Calculated properties

Q: What does HSE06 give for Sr2Li2SiGe (P4mm)?
A: The computed band gap is 0.0 eV.

Task: estimate the HSE06 result for hexagonal-diamond germanium.
Answer: computed band gap 0.3 eV